1. Al3Hf2Mo [P63/mmc]: DFT (r2SCAN) compression modulus 142 GPa
2. RhS6Sc3 [Fdd2]: G0W0 with the Bethe-Salpeter equation (from r2SCAN) computed optical energy gap from BSE on top of G0W0 1.99 eV, lowest direct exciton energy (G0W0+BSE) 2.00 eV, computed exciton binding energy included in the optical gap 0.40 eV
3. As7Ni7RhSSe8 [P1]: OFR2 enthalpy of formation -0.4 eV atom⁻¹
4. Be3N4W [P-3m1]: DFT (r2SCAN) shear modulus 96 GPa, E-modulus 243 GPa
5. Ca2Li2Sn2Te5 [P-3m1]: r2SCAN+rVV10 crystallographic density D_x 4.96 g cm⁻³, signed distance to the hull of all other phases (positive above) 23 meV atom⁻¹, E_coh 3.57 eV atom⁻¹
6. Nb3OsRe(10-17) surface [R-3m]: DFT (r2SCAN) surface energy per unit area 3.0 J/m^2
7. HgCdTe2 [I-42d]: the study of doping limits (r2SCAN+rVV10, against HSE06's band edges) p-type doping limit relative to the valence band maximum -0.29 eV, upper limit of the Fermi level under n-type doping, measured down from the CBM -0.27 eV
8. CoGa6Na [P4/mmm]: DFT (r2SCAN) volume per atom 18 Å³/atom
9. Be12Hf13Te12 [Pmmn]: r2SCAN+rVV10 shear modulus 37 GPa, E-modulus 92 GPa
10. Sc2Hf3Pt3Cu2Sn5 [C2]: hybrid DFT (HSE06) computed smallest direct band-gap energy E_g,dir 0.79 eV
11. Fe8Se18Sn [P-1]: hybrid DFT (HSE06) computed bandgap energy 0.7 eV
12. PtInSb [F-43m]: DFT (r2SCAN) enthalpy of formation -0.5 eV atom⁻¹
13. MnScSi [P-62m]: SCAN enthalpy of formation -0.6 eV atom⁻¹
14. Hf2N7Sc6 [P-1]: DFT (r2SCAN) shear modulus 155 GPa, E-modulus 369 GPa
15. Ca4F30MgSn5 [P-1]: r2SCAN, averaged at 300 K, over all directions average hole effective mass 35.97 mₑ
16. stibiotantalite (O4SbTa), (110) surface plane: DFT (r2SCAN) surface energy per unit area 0.9 J/m^2
17. CoGeTe(010) surface [Pbca], slab: large: RPBE RPBE-calculated hydrogen adsorption energy ΔE_H* 0.10 eV, RPBE-calculated sulfur adsorption energy ΔE_S* -0.24 eV, RPBE adsorption energy difference E_ads(H) − E_ads(S) 0.34 eV
18. Au4HfPd2Zr(101) surface [P2/c]: DFT (r2SCAN) WF 4.6 eV
19. Ti3AlB4N2 [P63/mmc], (0001) surface: DFT (r2SCAN) surface energy per unit area 3.0 J/m^2
20. Sr2(SO4)2·H2O [P3121]: hybrid DFT (HSE06) computed smallest direct band-gap energy E_g,dir 7.50 eV
21. MgTa2N4 [Cmcm]: DFT (r2SCAN) net magnetic moment μ 0.0 Bohr magnetons per atom
22. BaIrAs2 [Cmcm]: DFT (r2SCAN) volume per atom 23 Å³/atom
23. K2NbO6Ta [P4mm], gap: HSE06, wavelength: 589, thickness: 500: r2SCAN with independent particles and HSE06's gap spread of the absorption onset energy E_onset between polarisations 0.91 eV, α at λ = 589 nm 0.00 per μm, theoretical maximum solar cell efficiency for a film 500 nm thick 0.1 %, electronic contribution to the relative permittivity at the independent-particle level 4.52, ν_d 21.4
24. O2Ti [C2/m]: DFT (r2SCAN) crystallographic density D_x 3.77 g cm⁻³, signed distance to the hull of all other phases (positive above) 21 meV atom⁻¹, E_coh 6.76 eV atom⁻¹; vs measured: O2Ti (phase not stated): density = 4.24 g/cm³ (ceramic, true density), cohesive energy = 6.45 eV per atom (heats of formation)
25. Ga20La21 [Cmmm]: r2SCAN+rVV10 enthalpy of formation -0.6 eV atom⁻¹
26. Al4B12Co26LiNi14Pr [R3m]: DFT (r2SCAN) (remark: 4f moments left out) largest site-resolved magnetic moment 1.61 μB, unsigned degree of spin polarisation at E_F 34 %, E(lowest non-FM order) − E(FM) 28 meV per magnetic atom
27. rock-salt OSc(100) surface: RPBE RPBE-calculated nitrogen adsorption energy ΔE_N* -2.64 eV
28. CuLiNiSb2Zn [I212121]: DFT (r2SCAN) compression modulus 84 GPa
29. ZrSn2 [Fddd]: DFT (r2SCAN) volume per atom 23 Å³/atom
30. HMg8N6Na2P8RbTh6 [R3m]: hybrid DFT (HSE06) computed bandgap energy 0.3 eV
31. ClHf5O29YZr9 [P1]: SCAN crystallographic density D_x 6.76 g cm⁻³
32. N4OsSr4 [P-1]: hybrid DFT (HSE06) computed smallest direct band-gap energy E_g,dir 0.62 eV, computed band gap with SOC 0.54 eV